DFT results

## the reaction CHC(C)C* → CHCC* + C* on Ru(10-15)
harmonic transition-state theory on rev-vdW-DF2 results
remark: this method missed its lab check on barriers
log10 of the forward rate constant in s⁻¹ (200 °C): 7.3
log10 of the forward rate constant in s⁻¹ (300 °C): 8.3
log10 of the forward rate constant in s⁻¹ (400 °C): 9.1
log10 of the backward rate constant in s⁻¹ (300 °C, per site at unit coverages): -2.6

## surface reaction CH3NCH_ads → CH3NC_ads + H_ads on C54-type TiSi2(131) terminated by both Si and Ti atoms (axis convention a < b < c)
harmonic transition-state theory on RPBE//rev-vdW-DF2 results
log10 of the forward rate constant in s⁻¹ (200 °C): 7.9
log10 of the forward rate constant in s⁻¹ (300 °C): 9.0
log10 of the forward rate constant in s⁻¹ (400 °C): 9.8
log10 of the backward rate constant in s⁻¹ (300 °C, per site at unit coverages): 10.4

## the reaction TaCl* + H* → Ta* + HCl* on Al-terminated Al3Ta(110)
harmonic transition-state theory on RPBE//rev-vdW-DF2 results
remark: a lower minimum lies just before the saddle
log10 of the forward rate constant in s⁻¹ (200 °C, per site at unit coverages): -8.2
log10 of the forward rate constant in s⁻¹ (300 °C, per site at unit coverages): -4.4
log10 of the forward rate constant in s⁻¹ (400 °C, per site at unit coverages): -1.8

## scission of surface-bound Al(CH3)Cl2 into surface-bound AlCl2 and CH3 on Cu(111)
harmonic transition-state theory on r2SCAN+rVV10//rev-vdW-DF2 results
remark: the same calculation in rev-vdW-DF2 missed its lab check on barriers
log10 of the forward rate constant in s⁻¹ (200 °C): 5.3
log10 of the forward rate constant in s⁻¹ (300 °C): 6.5
log10 of the forward rate constant in s⁻¹ (400 °C): 7.4
log10 of the backward rate constant in s⁻¹ (300 °C, per site at unit coverages): 10.3
log10 of the reaction probability per collision from the gas (300 °C): 0.0

## the reaction Ti(CH3CH(CH3)O)4* → Ti(CH3CH(CH3)O)3(CH3C(CH3)O)* + H* on Al-terminated Al3Ti(110)
harmonic transition-state theory on rev-vdW-DF2 results
remark: this method missed its lab check on barriers
log10 of the forward rate constant in s⁻¹ (200 °C): -2.7
log10 of the forward rate constant in s⁻¹ (300 °C): 0.1
log10 of the forward rate constant in s⁻¹ (400 °C): 2.1
log10 of the reaction probability per collision from the gas (300 °C): 0.0

## surface decomposition of SiH2Br2* to SiH2Br* + Br* on the Si termination of tetragonal-phase MoSi2(112)
harmonic transition-state theory on r2SCAN+rVV10//rev-vdW-DF2 results
remark: the same calculation in rev-vdW-DF2 missed its lab check on barriers
log10 of the forward rate constant in s⁻¹ (200 °C): 9.1
log10 of the forward rate constant in s⁻¹ (300 °C): 9.6
log10 of the forward rate constant in s⁻¹ (400 °C): 10.0
log10 of the backward rate constant in s⁻¹ (300 °C, per site at unit coverages): -2.8
log10 of the reaction probability per collision from the gas (300 °C): -2.8

## elementary step Al(N(CH3)2)Cl2* ⟶ AlCl2* + N(CH3)2* on Al/Ni-terminated NiAl(110)
harmonic transition-state theory on rev-vdW-DF2 results
remark: this method missed its lab check on barriers
log10 of the forward rate constant in s⁻¹ (200 °C): 4.0
log10 of the forward rate constant in s⁻¹ (300 °C): 5.8
log10 of the forward rate constant in s⁻¹ (400 °C): 7.0
log10 of the backward rate constant in s⁻¹ (300 °C, per site at unit coverages): 11.6
log10 of the reaction probability per collision from the gas (300 °C): 0.0

## CH3N(CH)CHCN(CH3)CH3(ads) → CH3N(CH)CHCN(CH2)CH3(ads) + H(ads) on the Co(0001) surface
harmonic transition-state theory on optB88-vdW//rev-vdW-DF2 results
remark: the same calculation in rev-vdW-DF2 missed its lab check on barriers
log10 of the forward rate constant in s⁻¹ (200 °C): 4.7
log10 of the forward rate constant in s⁻¹ (300 °C): 6.2
log10 of the forward rate constant in s⁻¹ (400 °C): 7.2
log10 of the backward rate constant in s⁻¹ (300 °C, per site at unit coverages): 5.1

## the reaction NH2* + O* → NH* + OH* on Rh(111)
harmonic transition-state theory on rev-vdW-DF2 results
remark: this method missed its lab check on barriers
log10 of the forward rate constant in s⁻¹ (200 °C, per site at unit coverages): 1.4
log10 of the forward rate constant in s⁻¹ (300 °C, per site at unit coverages): 3.4
log10 of the forward rate constant in s⁻¹ (400 °C, per site at unit coverages): 4.9
log10 of the backward rate constant in s⁻¹ (300 °C, per site at unit coverages): 2.9

## formation of MoO* and (CH3)3CN* from MoO((CH3)3CN)* on the (110)-oriented Mo surface
harmonic transition-state theory on rev-vdW-DF2 results
remark: this method missed its lab check on barriers; a ligand is bound by another atom than usual; no saddle, and the path may rise further
log10 of the forward rate constant in s⁻¹ (200 °C): 8.7
log10 of the forward rate constant in s⁻¹ (300 °C): 9.5
log10 of the forward rate constant in s⁻¹ (400 °C): 10.0

## the reaction Al(C2H5)3* + ScCp2Cl* → Al(C2H5)3Cl* + ScCp2* on Al/Sc-terminated Al3Sc(111)
harmonic transition-state theory on RPBE//rev-vdW-DF2 results
log10 of the forward rate constant in s⁻¹ (200 °C, per site at unit coverages): 4.4
log10 of the forward rate constant in s⁻¹ (300 °C, per site at unit coverages): 6.0
log10 of the forward rate constant in s⁻¹ (400 °C, per site at unit coverages): 7.0
log10 of the backward rate constant in s⁻¹ (300 °C, per site at unit coverages): 11.2

## elementary step IrH(CO)3* + H* → Ir(CO)3* + H2* on Ir(111)
harmonic transition-state theory on r2SCAN+rVV10//rev-vdW-DF2 results
remark: the same calculation in rev-vdW-DF2 missed its lab check on barriers; a lower path, on which other bonds change too, may exist
log10 of the forward rate constant in s⁻¹ (200 °C, per site at unit coverages): 2.2
log10 of the forward rate constant in s⁻¹ (300 °C, per site at unit coverages): 4.3
log10 of the forward rate constant in s⁻¹ (400 °C, per site at unit coverages): 5.8
log10 of the backward rate constant in s⁻¹ (300 °C, per site at unit coverages): 9.5

## the reaction SiN(CH3)2* → N(CH3)2* + Si* on Si-terminated NbSi2(10-12)
harmonic transition-state theory on r2SCAN+rVV10//rev-vdW-DF2 results
remark: the same calculation in rev-vdW-DF2 missed its lab check on barriers; a lower path, on which other bonds change too, may exist
log10 of the forward rate constant in s⁻¹ (200 °C): 2.1
log10 of the forward rate constant in s⁻¹ (300 °C): 3.8
log10 of the forward rate constant in s⁻¹ (400 °C): 5.0
log10 of the backward rate constant in s⁻¹ (300 °C, per site at unit coverages): 4.2

## Co(CO)(NO)* → Co(NO)* + CO* on Co/Si-terminated CoSi(100)
harmonic transition-state theory on optB88-vdW//rev-vdW-DF2 results
remark: the same calculation in rev-vdW-DF2 missed its lab check on barriers
log10 of the forward rate constant in s⁻¹ (200 °C): 9.2
log10 of the forward rate constant in s⁻¹ (300 °C): 9.9
log10 of the forward rate constant in s⁻¹ (400 °C): 10.4
log10 of the backward rate constant in s⁻¹ (300 °C, per site at unit coverages): 10.8

## the reaction MoF5* → MoF4* + F* on Mo/N-terminated β-Mo2N(001)
harmonic transition-state theory on rev-vdW-DF2 results
remark: this method missed its lab check on barriers; it probably has a faster way to split
log10 of the forward rate constant in s⁻¹ (200 °C): 3.6
log10 of the forward rate constant in s⁻¹ (300 °C): 5.3
log10 of the forward rate constant in s⁻¹ (400 °C): 6.5
log10 of the backward rate constant in s⁻¹ (300 °C, per site at unit coverages): 1.9
log10 of the reaction probability per collision from the gas (300 °C): 0.0

## reaction iPr-amd* → CH3CH(CH3)NC(CH3)NC(CH3)CH3* + H* on Ni-terminated δ-Ni2Si(100) (axes b < a < c), iPr-amd: N,N'-diisopropylacetamidinate
harmonic transition-state theory on rev-vdW-DF2 results
remark: this method missed its lab check on barriers
log10 of the forward rate constant in s⁻¹ (200 °C): 4.9
log10 of the forward rate constant in s⁻¹ (300 °C): 6.4
log10 of the forward rate constant in s⁻¹ (400 °C): 7.4
log10 of the backward rate constant in s⁻¹ (300 °C, per site at unit coverages): 6.2

## reaction cyclo[C(CH2CH3)(SiCl3)CHCHCHCH]* → (EtCp)* + SiCl3* on Ni/Si-terminated NiSi(010) (axes b < a < c)
harmonic transition-state theory on RPBE//rev-vdW-DF2 results
remark: the barrier may be too low, as DFT didn't follow the whole path
log10 of the forward rate constant in s⁻¹ (200 °C): -5.6
log10 of the forward rate constant in s⁻¹ (300 °C): -2.0
log10 of the forward rate constant in s⁻¹ (400 °C): 0.5
log10 of the backward rate constant in s⁻¹ (300 °C, per site at unit coverages): -7.8
log10 of the reaction probability per collision from the gas (300 °C): -18.6

## dissociation of SiH2N(C(CH3)(NCH3))(CH3)* into Me-amd* and SiH2* on Ru/Si-terminated RuSi(110) (CsCl structure), Me-amd: N,N'-dimethylacetamidinate
harmonic transition-state theory on RPBE//rev-vdW-DF2 results
log10 of the forward rate constant in s⁻¹ (200 °C): 3.8
log10 of the forward rate constant in s⁻¹ (300 °C): 5.3
log10 of the forward rate constant in s⁻¹ (400 °C): 6.4
log10 of the backward rate constant in s⁻¹ (300 °C, per site at unit coverages): 8.5

## the reaction H2O* + Cl* → HCl* + OH* on Al-terminated θ-CuAl2(001)
harmonic transition-state theory on RPBE//rev-vdW-DF2 results
remark: a lower minimum lies just before the saddle
log10 of the forward rate constant in s⁻¹ (200 °C, per site at unit coverages): 4.9
log10 of the forward rate constant in s⁻¹ (300 °C, per site at unit coverages): 6.1
log10 of the forward rate constant in s⁻¹ (400 °C, per site at unit coverages): 6.9